Simulation summary

Calculations on the (110) surface of Mg5Sn2 (Ibam) (13.1 Å film) with r²SCAN+rVV10 yield a density of states within about 0.2 eV of the Fermi level of 0.308 states/eV per atom.

With mBEEF, we obtain for MnFeGe (Pmmn) a density of states within about 0.2 eV of the Fermi level of 0.490 states/eV per atom, a spin polarisation near the Fermi level of -39.97 % and a largest spin moment on one atom of 3.386 μB.

Calculations on La2Rh2In (P4/mbm) with HSE06 (remark: doubtful) yield a density of states within about 0.2 eV of the Fermi level of 0.432 states/eV per atom.

Calculations on Fe7Co2 (P-3m1) with r²SCAN yield a density of states within about 0.2 eV of the Fermi level of 0.392 states/eV per atom, a spin polarisation near the Fermi level of -36.67 % and a largest spin moment on one atom of 2.880 μB.

Calculations on Cu2GeSTe2 (Imm2) with r²SCAN yield a density of states within about 0.2 eV of the Fermi level of 0.256 states/eV per atom.

Calculations on SrAu5Ga (100) (I-4m2) (3.6 Å thin film) with PBEsol (remark: doubtful) yield a density of states within about 0.2 eV of the Fermi level of 0.353 states/eV per atom.

With PBEsol, we obtain for a (001) film of YMnGe (around 14 Å in thickness, indices relative to the ordered structure's axes, outermost Y exchanged for Mg) a density of states within about 0.2 eV of the Fermi level of 0.761 states/eV per atom, a spin polarisation near the Fermi level of -18.48 % and a largest spin moment on one atom of 2.060 μB.

Calculations on V2NiSi2 (001) (C2/m) (15.2 Å thin film) with r²SCAN yield a density of states within about 0.2 eV of the Fermi level of 0.703 states/eV per atom.

With r²SCAN, we obtain for MgNiP (100) (P4/nmm) (7.5 Å thin film) a density of states within about 0.2 eV of the Fermi level of 0.544 states/eV per atom.

Calculations on a (10-11) film of Ba4Au3 (thickness ~9 Å, Sr replacing the outermost Ba atoms) with BLYP yield a density of states within about 0.2 eV of the Fermi level of 0.821 states/eV per atom.

Calculations on ruthenium dinitride (Pnnm) with TM yield a density of states within about 0.2 eV of the Fermi level of 0.343 states/eV per atom.

With r²SCAN, we obtain for Y3CBi (10-10) (P63/mmc) (5.8 Å thin film) a density of states within about 0.2 eV of the Fermi level of 0.629 states/eV per atom.

With r²SCAN-L, we obtain for Mg2Pd3Zn (P4/mmm) a density of states within about 0.2 eV of the Fermi level of 0.294 states/eV per atom.

With r²SCAN, we obtain for Mg3Pt7 (C2/m) a density of states within about 0.2 eV of the Fermi level of 0.608 states/eV per atom.

With r²SCAN, we obtain for In4GeS3 (001) (Pmmn) (8.5 Å thin film) a density of states within about 0.2 eV of the Fermi level of 0.166 states/eV per atom.

Calculations on Nb3CrAl2C2 (11-20) (P3m1) (4.6 Å thin film) with PBEsol yield a density of states within about 0.2 eV of the Fermi level of 0.594 states/eV per atom.

Calculations on Nb6WPt (100) (I4/mmm) (11.4 Å thin film) with r²SCAN yield a density of states within about 0.2 eV of the Fermi level of 0.919 states/eV per atom.

With PBEsol+SOC, we obtain for the (10-10) surface of GdOs2 (P63/mmc) (4.6 Å film) a density of states within about 0.2 eV of the Fermi level of 1.413 states/eV per atom, a largest spin moment on one atom of 6.753 μB and a largest orbital moment on one atom, in size of 0.073 μB.

With HSE06, we obtain for Co3Si (100) (Pmmn) (7.9 Å thin film) a density of states within about 0.2 eV of the Fermi level of 0.182 states/eV per atom, a spin polarisation near the Fermi level of 45.93 % and a largest spin moment on one atom of 1.931 μB.

Calculations on V5Pd (C2/m) with WC yield a density of states within about 0.2 eV of the Fermi level of 0.944 states/eV per atom.

With r²SCAN, we obtain for a (001) film of HfCrP (about 8 Å thick) (remark: doubtful) a density of states within about 0.2 eV of the Fermi level of 0.611 states/eV per atom, a spin polarisation near the Fermi level of 42.42 % and a largest spin moment on one atom of 2.651 μB.

Calculations on a (100) film of ScZrIn (approximately 8 Å thick) with TASK yield a density of states within about 0.2 eV of the Fermi level of 0.833 states/eV per atom.

Calculations on KZrTe2 (R3m) with HSE06 yield a density of states within about 0.2 eV of the Fermi level of 0.499 states/eV per atom and a mean Fermi velocity of 4.595 10⁵ m/s.

With LDA, we obtain for L12 Cu3Zn (111) (8.4 Å thin film) a density of states within about 0.2 eV of the Fermi level of 0.423 states/eV per atom.